First-principles data

At the optB88-vdW level, Hf2Pt9Bi (space group P4/mmm, tetragonal) shows a DOS within ~0.4 eV of EF of 0.445 states/eV per atom. At the AM05 level, Ta5Rh4Pt (space group P4/mmm) shows a DOS within ~0.2 eV of EF of 0.730 states/eV per atom. According to GGA-PBEsol, the (010) facet of LaSbP2 (space group Cm, monoclinic) (thickness t = 4.0 Å) has an E_vac − E_CBM of 4.92 eV. According to r²SCAN, Ti substituting for Nb (Ti(Nb)) in NbCuIn2 (space group P4/mmm, tetragonal) (1/8 substitution) has a unit-cell parameter a of 4.232 Å, a c-axis lattice parameter of 4.010 Å, a ⟨d⟩ from the doped site to its 12 NNs of 2.927 Å and a change in average atomic volume of -0.169 %. According to r²SCAN, a (001) thin film of thorium(IV) carbide (ca. 8 Å thick) has a work function of 2.69 eV. At the PBEsol+DMFT level, Ti6Co7 (space group R-3m, rhombohedral) shows a largest paramagnetic-state d-shell local moment at long times of 0.300 μ_B, a max. instantaneous d moment of 1.652 μ_B and a quasi-particle mass in units of the bare band mass of 1.409. At the r²SCAN level, the (110) facet of Al2GeSe (space group I-42d, tetragonal) (thickness t = 6.1 Å) shows a mean nearest-neighbour distance of 2.454 Å, a z_max − z_min of the slab's atomic positions of 5.001 Å and a shortest interatomic contact of 2.436 Å. According to GGA-PBEsol, a neutral Li vacancy (V(Li)) in Rb2LiLuCl6 (space group Fm-3m, cubic) (40-atom supercell, elemental reference states) has an energy of formation of 4.71 eV. At the vdW-DF-cx level, Cd substituting for Li (Cd(Li)) (3-fold site) in anticotunnite lithia (1/32 substitution) shows a net magnetic moment of the simulation cell (spin only) of 0.999 μ_B and a maximum atom-resolved spin moment of 0.247 μ_B. According to r²SCAN, a neutral H interstitial (H(i)) in Cs2BeO2 (space group C2/m, monoclinic) (periodic cell with 30 atoms) has a maximum atomic displacement in the host lattice of 0.556 Å. According to PET-OMat-S (machine-learned potential), IrIn2 (space group I4/mcm, tetragonal) (remark: without LO-TO splitting) has a maximum zone-center phonon frequency (no LO-TO splitting) of 197 1/cm. According to r2SCAN+SOC, the (010) facet of Ag5Cu4 (space group Fmm2, orthorhombic) (thickness t = 11.8 Å) has a DOS within ~0.2 eV of EF of 0.312 states/eV per atom.